Calculated properties

When Pb substituting for Ag in intermetallic Pt3Ag (space group No. 139) (20% Pb substitution) is calculated with GGA-PBEsol, the N(E) within ~0.4 eV of E_F is 1.071 states/eV per atom.
When the titanium gold arsenide Ti6AuAs2 (space group No. 189) is calculated with PET-MAD-S 1.6 (machine-learned potential), the wavenumber of the lowest-lying optical phonon at the Brillouin zone centre (negative if imaginary) is 101.1 1/cm.
We ran r²SCAN on Mo substituting for Mn in intermetallic MnIr7 (space group No. 139) (1 out of 4) and found that its lattice parameter a is 5.432 Å, its c-axis lattice parameter is 7.683 Å, its mean dopant-site bond length (CN = 12) is 2.701 Å and its relative change in mean atomic volume is 0.441 %.
We ran r2SCAN+SOC on a neutral Sb vacancy defect (4-fold site) in Ge1 Ir4 Sb3 Sr2 (space group No. 115) (30-site supercell) (remark: doubtful: the average over energy may be far from the value at the Fermi level itself, and can even change the other way) and found that its N(E) within ~0.4 eV of E_F is 0.487 states/eV per atom.
When the barium calcium cobalt nitride BaCaCoN2 (space group No. 12) is calculated with r²SCAN, the atomic volume is 19.2 A^3/atom.
When P substituting for S in CdHg2S2Se (space group Cmc21) (1 in 12) is calculated with LDA, the calculated HOMO-LUMO gap is 0.000 eV.
When Be substituting for Au in auricupride (AuCu3) (1 out of 8) is calculated with r2SCAN+SOC (remark: doubtful: it includes the strain energy of another functional's geometry), the energy of substitution is 0.60 eV.
We ran LDA on the (110) intermetallic Mg4Pt5Al surface (space group No. 123) (8.3 Å slab) and found that its N(E) within ~0.2 eV of E_F is 0.379 states/eV per atom.
When the (010) Cd1 Pb3 S1 Se3 surface (space group No. 8) (8.4 Å slab) is calculated with LDA, the calculated energy band gap is 1.34 eV.
When the manganese palladium phosphide MnPdP (space group No. 129) is calculated with GGA-PBEsol, the N(E) within ~0.2 eV of E_F is 0.433 states/eV per atom, the spin polarization P close to the Fermi level is -42.98 % and the largest local magnetic moment (spin contribution) is 1.766 μ_B.
We ran GGA-PBEsol on a (10-11) slab of manganese germanide Mn3Ge (space group No. 194) (15.0 Å slab) (remark: doubtful) and found that its magnetic moment is 0.94 μB per atom.
When the (110) intermetallic La2PdZn surface (space group No. 11) (10.6 Å slab) is calculated with rev-vdW-DF2 (remark: doubtful: it includes the strain energy of another functional's geometry), the surface energy is 1.14 J m⁻².
When the (10-10) surface of BaLaTe2 (space group R-3m) (4.0 Å film) is calculated with GGA-PBEsol, the N(E) within ~0.2 eV of E_F is 0.991 states/eV per atom.
We ran BLYP on the lanthanum iridium oxide La3IrO7 (space group No. 63) and found that its magnetic moment is 0.15 μB per atom.
When Pd substituting for Si (12-fold site) in titanium silicide TiSi2 (space group No. 15) (1 out of 20) is calculated with r²SCAN, the lattice parameter a is 3.552 Å, the cell parameter along the b axis is 13.49 Å, the c-axis lattice parameter is 3.592 Å, the mean dopant-site bond length (CN = 12) is 2.781 Å and the relative change in mean atomic volume is 1.175 %.
We ran MS-PBEl on Bi substituting for Sn in intermetallic Mg7InSn2 (space group No. 139) (10% Bi substitution) and found that its N(E) within ~0.4 eV of E_F is 0.277 states/eV per atom.
We ran HSEsol on a neutral Se vacancy defect in a sheet of hafnium tin selenide Hf2SnSe6 (36-site supercell) and found that its ionization potential is 6.31 eV.
We ran r²SCAN on the platinum palladium germanide Pt2PdGe (space group No. 69) and found that its lattice parameter a is 7.708 Å, its cell parameter along the b axis is 7.794 Å and its c-axis lattice parameter is 8.041 Å.
When N substituting for C in Au1 C2 Hf4 S1 (space group No. 187) (1 out of 8) is calculated with GGA-PBEsol, the N(E) within ~0.4 eV of E_F is 0.415 states/eV per atom.
We ran HSE06 on Cl substituting for Se (next to 1 Mg, 3 Pb and 2 Sn) in magnesium lead tin selenide MgPb2SnSe4 (space group No. 2) (1 out of 16) (remark: doubtful: it includes the strain energy of another functional's geometry) and found that its energy of substitution is 0.19 eV.
We ran LDA on In substituting for Sn in Tl2Sn2S3 (space group C2/c) (1 in 8) (remark: doubtful: it includes the strain energy of another functional's geometry) and found that its energy of substitution is 0.46 eV.
When Bi1 Ge4 S4 Sb3 Te6 (space group No. 8) is calculated with rev-vdW-DF2 (remark: doubtful), the electron effective mass m* is 0.24 m_e.
We ran HSE06 on Li substituting for Ni in calcium nickel silver carbide Ca2NiAgC (space group No. 123) (25% Li substitution) and found that its N(E) within ~0.4 eV of E_F is 0.318 states/eV per atom.
When a neutral native Ca interstitial in calcium silver tin sulfide CaAg2SnS4 (space group No. 121) (32-site supercell) is calculated with SG4, the calculated max. energy gap near E_F is 0.920 eV and the calculated HOMO-LUMO gap is 0.920 eV.
We ran r²SCAN on Ca2 Ge1 O6 Si1 (space group No. 225) and found that its bulk modulus K is 224 GPa.
We ran r²SCAN on intermetallic Y3PdAg2 (space group No. 123) and found that its lattice parameter a is 3.565 Å, its c-axis lattice parameter is 10.86 Å, its volumetric mass density is 7.087 g/cc, its mean nearest-neighbor separation is 3.084 Å and its separation of the closest pair of atoms is 3.047 Å.
We ran r²SCAN on a neutral Y-on-Na antisite (site 1 of 2) in Na2YScSe4 (space group P2/m) (32-atom cell) and found that its mean radial displacement of the defect's first coordination shell (positive outward) is -0.114 Å and its maximum displacement of a host atom from its unrelaxed position is 0.138 Å.
We ran MS-PBEl on Ag4 Hg2 S1 Se7 Sn2 (space group No. 6) (remark: doubtful: it includes the strain energy of another functional's geometry) and found that its enthalpy of mixing ΔH_mix from the Pmn21 end members Ag2HgSnSe4 and Ag2HgSnS4 is 0.308 meV per atom.
We ran r²SCAN on Ge substituting for P (next to 2 Nb and 4 Ta) in As1 Nb1 P1 Ta1 (space group No. 1) (1 out of 12) and found that its energy of substitution is 1.79 eV.
When a neutral Ga vacancy defect in intermetallic Pt6AuGa (space group No. 123) (supercell size: 32 atoms, reference: pure elements) is calculated with r2SCAN+SOC, the formation energy E_f is 2.31 eV.
When N substituting for O in Sr2ZrAlO6 (space group I4/mmm) (1 in 18) is calculated with r²SCAN, the energy of substitution is 5.22 eV.
We ran PET-MAD-S 1.6 (machine-learned potential) on the (100) TlSe-type InGaSe2 surface (space group No. 140) (12.2 Å slab) and found that its surface energy is 0.15 J m⁻².